LaYCuZn in P4mm
functional: r²SCAN
net magnetization: 0.0 Bohr magnetons per atom

La-Rh-Bi compound LaRhBi2 in P4/nmm
functional: r2SCAN+rVV10
net magnetization: 0.1 Bohr magnetons per atom

Ti3VGa2 in P-3m1
functional: r²SCAN
net magnetization: 0.1 Bohr magnetons per atom

Ba6Pt2AsI3 in C2/m
functional: r2SCAN+rVV10
net magnetization: 0.1 Bohr magnetons per atom

cerium tungsten nitride Ce2WN4 in I4/mmm
functional: r²SCAN
net magnetization: 0.0 Bohr magnetons per atom

lanthanum titanium arsenide LaTiAs2 in R-3m
functional: r²SCAN
net magnetization: 0.0 Bohr magnetons per atom

Cu6IrO8Cl in Fm-3m
functional: r2SCAN+U
net magnetization: 0.0 Bohr magnetons per atom

KPuSiSe4 in P-1
functional: r2SCAN+rVV10
net magnetization: 0.7 Bohr magnetons per atom

Mn3Ga2O8 in C2/m
functional: r2SCAN+U
net magnetization: 0.0 Bohr magnetons per atom

Ni-Rh-Cu compound NiRhCu in P21/m
functional: r²SCAN
net magnetization: 0.4 Bohr magnetons per atom

Fe-Co-Ga compound Fe4CoGa in P4/mmm
functional: r²SCAN
net magnetization: 2.0 Bohr magnetons per atom

L12 Ni3In
functional: r²SCAN
net magnetization: 0.2 Bohr magnetons per atom

Mn-Zn-Ga compound MnZnGa in Cmcm
functional: r²SCAN
net magnetization: 0.0 Bohr magnetons per atom

CaCr3(BO3)4 in R32
functional: r2SCAN+U
net magnetization: 0.4 Bohr magnetons per atom

rubidium cerium actinium telluride Rb3CeAc2Te6 in C2/m
functional: r2SCAN+rVV10
net magnetization: 0.1 Bohr magnetons per atom

Hf-Mn-Co compound HfMnCo2 in P4/mmm
functional: r²SCAN
net magnetization: 1.3 Bohr magnetons per atom